Calculated properties

BaAg2Hg2O4 (P4/nbm) (temperature: 300) was studied in Boltzmann equation in PET-MAD, on a structure that the potential relaxed and DFT didn't, where its mean lattice thermal conductivity at 300 K by the Boltzmann equation in a learned potential equals 1.37 W/(m K), its lattice thermal conductivity in its best direction at 300 K by the Boltzmann equation in a learned potential equals 1.54 W/(m K), its lattice thermal conductivity in its worst direction at 300 K by the Boltzmann equation in a learned potential equals 1.28 W/(m K), its ratio of the best direction's lattice thermal conductivity to the worst's at 300 K by the Boltzmann equation in a learned potential equals 1.20, its mean lattice thermal conductivity with one isotope of each element at 300 K by the Boltzmann equation in a learned potential equals 1.37 W/(m K) and its mean width of the phonons, as a share of their frequency, at 300 K by the Boltzmann equation in a learned potential equals 4.3 %.
Within Boltzmann equation in PET-MAD, on a structure that the potential relaxed and DFT didn't, TiGeO4 (I41md) (temperature: 300) is found to have a mean lattice thermal conductivity at 300 K by the Boltzmann equation in a learned potential of 8.65 W/(m K), a lattice thermal conductivity in its best direction at 300 K by the Boltzmann equation in a learned potential of 9.90 W/(m K), a lattice thermal conductivity in its worst direction at 300 K by the Boltzmann equation in a learned potential of 8.02 W/(m K), a ratio of the best direction's lattice thermal conductivity to the worst's at 300 K by the Boltzmann equation in a learned potential of 1.23, a mean lattice thermal conductivity with one isotope of each element at 300 K by the Boltzmann equation in a learned potential of 8.72 W/(m K) and a mean width of the phonons, as a share of their frequency, at 300 K by the Boltzmann equation in a learned potential of 3.2 %.
Within Boltzmann equation in PET-MAD, on a structure that the potential relaxed and DFT didn't, LiAlSi2S6 (Cc) (temperature: 300) is found to have a mean lattice thermal conductivity at 300 K by the Boltzmann equation in a learned potential of 1.35 W/(m K), a lattice thermal conductivity in its best direction at 300 K by the Boltzmann equation in a learned potential of 1.78 W/(m K), a lattice thermal conductivity in its worst direction at 300 K by the Boltzmann equation in a learned potential of 0.85 W/(m K), a ratio of the best direction's lattice thermal conductivity to the worst's at 300 K by the Boltzmann equation in a learned potential of 2.09, a mean lattice thermal conductivity with one isotope of each element at 300 K by the Boltzmann equation in a learned potential of 1.36 W/(m K) and a mean width of the phonons, as a share of their frequency, at 300 K by the Boltzmann equation in a learned potential of 3.6 %.
monoclinic lanthanum orthoborate (temperature: 300) was studied in Boltzmann equation in PET-MAD, on a structure that the potential relaxed and DFT didn't, where its mean lattice thermal conductivity at 300 K by the Boltzmann equation in a learned potential equals 1.97 W/(m K), its lattice thermal conductivity in its best direction at 300 K by the Boltzmann equation in a learned potential equals 2.68 W/(m K), its lattice thermal conductivity in its worst direction at 300 K by the Boltzmann equation in a learned potential equals 1.29 W/(m K), its ratio of the best direction's lattice thermal conductivity to the worst's at 300 K by the Boltzmann equation in a learned potential equals 2.09, its mean lattice thermal conductivity with one isotope of each element at 300 K by the Boltzmann equation in a learned potential equals 1.99 W/(m K) and its mean width of the phonons, as a share of their frequency, at 300 K by the Boltzmann equation in a learned potential equals 7.6 %.
Within Boltzmann equation in PET-MAD, on a structure that the potential relaxed and DFT didn't, KGaSe2 (C2/c) (temperature: 300) is found to have a mean lattice thermal conductivity at 300 K by the Boltzmann equation in a learned potential of 1.05 W/(m K), a lattice thermal conductivity in its best direction at 300 K by the Boltzmann equation in a learned potential of 2.01 W/(m K), a lattice thermal conductivity in its worst direction at 300 K by the Boltzmann equation in a learned potential of 0.56 W/(m K), a ratio of the best direction's lattice thermal conductivity to the worst's at 300 K by the Boltzmann equation in a learned potential of 3.58, a mean lattice thermal conductivity with one isotope of each element at 300 K by the Boltzmann equation in a learned potential of 1.06 W/(m K) and a mean width of the phonons, as a share of their frequency, at 300 K by the Boltzmann equation in a learned potential of 5.2 %.
α-bismuth orthotantalate (temperature: 300) was studied in Boltzmann equation in PET-MAD, on a structure that the potential relaxed and DFT didn't, where its mean lattice thermal conductivity at 300 K by the Boltzmann equation in a learned potential equals 3.66 W/(m K), its lattice thermal conductivity in its best direction at 300 K by the Boltzmann equation in a learned potential equals 4.77 W/(m K), its lattice thermal conductivity in its worst direction at 300 K by the Boltzmann equation in a learned potential equals 3.06 W/(m K), its ratio of the best direction's lattice thermal conductivity to the worst's at 300 K by the Boltzmann equation in a learned potential equals 1.56, its mean lattice thermal conductivity with one isotope of each element at 300 K by the Boltzmann equation in a learned potential equals 3.66 W/(m K) and its mean width of the phonons, as a share of their frequency, at 300 K by the Boltzmann equation in a learned potential equals 2.6 %.
CaPbO3 (calcium metaplumbate) (Cmcm) (temperature: 300) was studied in Boltzmann equation in PET-MAD (on a structure that the potential relaxed and DFT didn't), where its mean lattice thermal conductivity at 300 K by the Boltzmann equation in a learned potential equals 6.40 W/(m K), its lattice thermal conductivity in its best direction at 300 K by the Boltzmann equation in a learned potential equals 9.70 W/(m K), its lattice thermal conductivity in its worst direction at 300 K by the Boltzmann equation in a learned potential equals 3.60 W/(m K), its ratio of the best direction's lattice thermal conductivity to the worst's at 300 K by the Boltzmann equation in a learned potential equals 2.71, its mean lattice thermal conductivity with one isotope of each element at 300 K by the Boltzmann equation in a learned potential equals 6.40 W/(m K) and its mean width of the phonons, as a share of their frequency, at 300 K by the Boltzmann equation in a learned potential equals 2.7 %.
Within Boltzmann equation in PET-MAD, on a structure that the potential relaxed and DFT didn't, Ba3In2P4 (C2/c) (temperature: 300) is found to have a mean lattice thermal conductivity at 300 K by the Boltzmann equation in a learned potential of 1.43 W/(m K), a lattice thermal conductivity in its best direction at 300 K by the Boltzmann equation in a learned potential of 1.52 W/(m K), a lattice thermal conductivity in its worst direction at 300 K by the Boltzmann equation in a learned potential of 1.27 W/(m K), a ratio of the best direction's lattice thermal conductivity to the worst's at 300 K by the Boltzmann equation in a learned potential of 1.20, a mean lattice thermal conductivity with one isotope of each element at 300 K by the Boltzmann equation in a learned potential of 1.43 W/(m K) and a mean width of the phonons, as a share of their frequency, at 300 K by the Boltzmann equation in a learned potential of 2.0 %.
Within Boltzmann equation in PET-OMat, on a structure that the potential relaxed and DFT didn't, K2UO4 (potassium monouranate) (Pbam) (temperature: 300) is found to have a mean lattice thermal conductivity at 300 K by the Boltzmann equation in a learned potential of 3.33 W/(m K), a lattice thermal conductivity in its best direction at 300 K by the Boltzmann equation in a learned potential of 6.98 W/(m K), a lattice thermal conductivity in its worst direction at 300 K by the Boltzmann equation in a learned potential of 1.48 W/(m K), a ratio of the best direction's lattice thermal conductivity to the worst's at 300 K by the Boltzmann equation in a learned potential of 4.71, a mean lattice thermal conductivity with one isotope of each element at 300 K by the Boltzmann equation in a learned potential of 3.35 W/(m K) and a mean width of the phonons, as a share of their frequency, at 300 K by the Boltzmann equation in a learned potential of 3.3 %.
Within Boltzmann equation in PET-MAD, on a structure that the potential relaxed and DFT didn't, Ba2CdAs2 (Cmc21) (temperature: 300) is found to have a mean lattice thermal conductivity at 300 K by the Boltzmann equation in a learned potential of 1.17 W/(m K), a lattice thermal conductivity in its best direction at 300 K by the Boltzmann equation in a learned potential of 1.62 W/(m K), a lattice thermal conductivity in its worst direction at 300 K by the Boltzmann equation in a learned potential of 0.81 W/(m K), a ratio of the best direction's lattice thermal conductivity to the worst's at 300 K by the Boltzmann equation in a learned potential of 2.01, a mean lattice thermal conductivity with one isotope of each element at 300 K by the Boltzmann equation in a learned potential of 1.17 W/(m K) and a mean width of the phonons, as a share of their frequency, at 300 K by the Boltzmann equation in a learned potential of 2.7 %.
Cu2GaAlS4 (I-4) (temperature: 300) was studied in Boltzmann equation in PET-MAD (on a structure that the potential relaxed and DFT didn't), where its mean lattice thermal conductivity at 300 K by the Boltzmann equation in a learned potential equals 5.40 W/(m K), its lattice thermal conductivity in its best direction at 300 K by the Boltzmann equation in a learned potential equals 5.50 W/(m K), its lattice thermal conductivity in its worst direction at 300 K by the Boltzmann equation in a learned potential equals 5.20 W/(m K), its ratio of the best direction's lattice thermal conductivity to the worst's at 300 K by the Boltzmann equation in a learned potential equals 1.06, its mean lattice thermal conductivity with one isotope of each element at 300 K by the Boltzmann equation in a learned potential equals 5.50 W/(m K) and its mean width of the phonons, as a share of their frequency, at 300 K by the Boltzmann equation in a learned potential equals 3.5 %.
CsRbSe (Pnma) (temperature: 300) was studied in Boltzmann equation in PET-MAD, on a structure that the potential relaxed and DFT didn't, where its mean lattice thermal conductivity at 300 K by the Boltzmann equation in a learned potential equals 0.64 W/(m K), its lattice thermal conductivity in its best direction at 300 K by the Boltzmann equation in a learned potential equals 0.72 W/(m K), its lattice thermal conductivity in its worst direction at 300 K by the Boltzmann equation in a learned potential equals 0.55 W/(m K), its ratio of the best direction's lattice thermal conductivity to the worst's at 300 K by the Boltzmann equation in a learned potential equals 1.31, its mean lattice thermal conductivity with one isotope of each element at 300 K by the Boltzmann equation in a learned potential equals 0.64 W/(m K) and its mean width of the phonons, as a share of their frequency, at 300 K by the Boltzmann equation in a learned potential equals 4.8 %.
Within Boltzmann equation in PET-MAD, on a structure that the potential relaxed and DFT didn't, HfTaN3 (Pmm2) (temperature: 300) is found to have a mean lattice thermal conductivity at 300 K by the Boltzmann equation in a learned potential of 34.03 W/(m K), a lattice thermal conductivity in its best direction at 300 K by the Boltzmann equation in a learned potential of 49.31 W/(m K), a lattice thermal conductivity in its worst direction at 300 K by the Boltzmann equation in a learned potential of 16.92 W/(m K), a ratio of the best direction's lattice thermal conductivity to the worst's at 300 K by the Boltzmann equation in a learned potential of 2.91, a mean lattice thermal conductivity with one isotope of each element at 300 K by the Boltzmann equation in a learned potential of 34.31 W/(m K) and a mean width of the phonons, as a share of their frequency, at 300 K by the Boltzmann equation in a learned potential of 1.2 %.
LiTlSe2 (I-42d) (temperature: 300) was studied in Boltzmann equation in PET-MAD, on a structure that the potential relaxed and DFT didn't, where its mean lattice thermal conductivity at 300 K by the Boltzmann equation in a learned potential equals 2.28 W/(m K), its lattice thermal conductivity in its best direction at 300 K by the Boltzmann equation in a learned potential equals 2.42 W/(m K), its lattice thermal conductivity in its worst direction at 300 K by the Boltzmann equation in a learned potential equals 2.20 W/(m K), its ratio of the best direction's lattice thermal conductivity to the worst's at 300 K by the Boltzmann equation in a learned potential equals 1.10, its mean lattice thermal conductivity with one isotope of each element at 300 K by the Boltzmann equation in a learned potential equals 2.30 W/(m K) and its mean width of the phonons, as a share of their frequency, at 300 K by the Boltzmann equation in a learned potential equals 1.9 %.
Cu2MgSiSe4 (I-42m) (temperature: 300) was studied in Boltzmann equation in PET-MAD, on a structure that the potential relaxed and DFT didn't, where its mean lattice thermal conductivity at 300 K by the Boltzmann equation in a learned potential equals 3.97 W/(m K), its lattice thermal conductivity in its best direction at 300 K by the Boltzmann equation in a learned potential equals 4.21 W/(m K), its lattice thermal conductivity in its worst direction at 300 K by the Boltzmann equation in a learned potential equals 3.49 W/(m K), its ratio of the best direction's lattice thermal conductivity to the worst's at 300 K by the Boltzmann equation in a learned potential equals 1.21, its mean lattice thermal conductivity with one isotope of each element at 300 K by the Boltzmann equation in a learned potential equals 4.03 W/(m K) and its mean width of the phonons, as a share of their frequency, at 300 K by the Boltzmann equation in a learned potential equals 2.5 %.
CuBS2 (I-42d) (temperature: 300) was studied in Boltzmann equation in PET-MAD, on a structure that the potential relaxed and DFT didn't, where its mean lattice thermal conductivity at 300 K by the Boltzmann equation in a learned potential equals 10.58 W/(m K), its lattice thermal conductivity in its best direction at 300 K by the Boltzmann equation in a learned potential equals 11.87 W/(m K), its lattice thermal conductivity in its worst direction at 300 K by the Boltzmann equation in a learned potential equals 9.94 W/(m K), its ratio of the best direction's lattice thermal conductivity to the worst's at 300 K by the Boltzmann equation in a learned potential equals 1.19, its mean lattice thermal conductivity with one isotope of each element at 300 K by the Boltzmann equation in a learned potential equals 10.74 W/(m K) and its mean width of the phonons, as a share of their frequency, at 300 K by the Boltzmann equation in a learned potential equals 1.6 %.